DFT results

rhombohedral NiPd2Sc4Zn [R-3m] was studied in SG4, where its electronic density of states near the Fermi level (within about 0.4 eV) equals 0.745 states/eV per atom.
A Co(Cr) center in cubic Cr2Mo [Fd-3m] (sublattice concentration 1/16) was studied in r2SCAN, where its electronic density of states near the Fermi level (within about 0.4 eV) equals 1.251 states/eV per atom.
Within PBEsol, a neutral V(Ag) center (site 1 of 2) in orthorhombic Ag4AlAu [Cmmm] (36-site supercell) is found to have an electronic density of states near the Fermi level (within about 0.4 eV) of 0.301 states/eV per atom.
Within HSE06, a neutral Zn vacancy (site 2 of 2) in Zn3GeSb4 [I-42m] (32-atom cell) is found to have an electronic density of states near the Fermi level (within about 0.4 eV) of 0.352 states/eV per atom.
A neutral V(P) center (9-fold site) in hexagonal MgMn6P4 [P-6m2] (33-site supercell) was studied in PBEsol, where its electronic density of states near the Fermi level (within about 0.4 eV) equals 0.879 states/eV per atom, its spin polarization near E_F equals -6.06 %, its total spin moment per cell equals 22.5 μB and its largest single-site spin moment (m_max) equals 1.514 μB.
orthorhombic AlLa2Ni8Rh [Cmmm] was studied in PBEsol, where its electronic density of states near the Fermi level (within about 0.4 eV) equals 1.019 states/eV per atom.
Within HSE06, a neutral Al-on-Pt antisite in CoPt2Al4 [R-3m] (28-atom cell) is found to have an electronic density of states near the Fermi level (within about 0.4 eV) of 0.241 states/eV per atom.
Within r2SCAN, tetragonal Ag2In4Sc [P4/mmm] is found to have an electronic density of states near the Fermi level (within about 0.4 eV) of 0.347 states/eV per atom.